{"compound": "rhombohedral NiS(02-21) with a C15 ScNi₂(110) overlayer", "method": "r2SCAN+rVV10", "interfacial work of separation [J/m²]": 3.21, "shortest interfacial contact distance [Å]": 2.13, "work function difference (ScNi₂ minus NiS) [eV]": -1.32}
{"compound": "R32 Ni3S2(10-11) on Pnma GaO2H(100)", "method": "r2SCAN+rVV10", "shortest interfacial contact distance [Å]": 2.46, "interfacial dipole [eV]": 0.359}
{"compound": "P6/mmm TiB2(10-12) on Fd-3m Ti2C(100)", "method": "r2SCAN+rVV10", "interfacial work of separation [J/m²]": 4.69, "shortest interfacial contact distance [Å]": 2.05, "work function difference (TiB₂ minus Ti₂C) [eV]": 1.27}
{"compound": "rhombohedral CaGa₂As₂(10-14) with a cubic BaO(100) overlayer", "method": "r2SCAN+rVV10", "interfacial work of separation [J/m²]": 0.884, "shortest interfacial contact distance [Å]": 1.98, "interfacial dipole [eV]": -2.65}
{"compound": "Fm-3m ThN(111) on 6H SiC(0001)B", "method": "r2SCAN+rVV10", "remark": "this method failed a lab check: work of separation", "interfacial work of separation [J/m²]": 4.45}
{"compound": "rock-salt PaAs(100) with a rock-salt NdSb(100) overlayer", "method": "r2SCAN+rVV10", "interfacial work of separation [J/m²]": 1.06, "shortest interfacial contact distance [Å]": 3.14, "work function difference (NdSb minus PaAs) [eV]": 0.662}
{"compound": "Pnma Cr3C2(001) on Fd-3m ZrMo2(100)", "method": "r2SCAN+rVV10", "interfacial work of separation [J/m²]": 5.30, "shortest interfacial contact distance [Å]": 2.40, "work function difference (Cr₃C₂ minus ZrMo₂) [eV]": 1.41}
{"compound": "P63/mmc Zr(0001) on C2/m Al2O3(100)", "method": "r2SCAN+rVV10", "remark": "this method failed a lab check: work of separation", "interfacial work of separation [J/m²]": 1.31}